First-principles data

crystal  space group  theory  mobility of electrons in the photodiode [cm²/(V s)]  mobility of holes in the photodiode [cm²/(V s)]
Ca5VN5  Pbcm  AMSET (on r2SCAN's bands)  36.5  5.0
KGe2N3  Cmc21  AMSET (on r2SCAN's bands)  370.6  26.7
orthorhombic trizirconium tetranitride  -  AMSET (on r2SCAN's bands)  29.2  68.4
InSb3S6  P21/m  AMSET (on HSE06's bands)  24.3  21.5
KSbP2S6  P21  AMSET (on HSE06's bands)  1.5  4.4
Hg3BeS4  I-42m  AMSET (on r2SCAN's bands)  226.0  13.3
BaCuScS3  Cmcm  AMSET (on r2SCAN's bands)  24.2  19.6
Ba2SrMoO6  P21/c  AMSET (on r2SCAN's bands)  14.2  1.3
ScVTe2O8  P21/c  AMSET (on r2SCAN's bands)  3.0  0.8
Mg2ZnTe3  Cc  AMSET (on r2SCAN's bands)  273.7  34.3
defect chalcopyrite HgIn2Te4  -  AMSET (on r2SCAN's bands)  588.5  94.4
BaZn(BO3)F  P-6  AMSET (on r2SCAN's bands)  19.6  1.5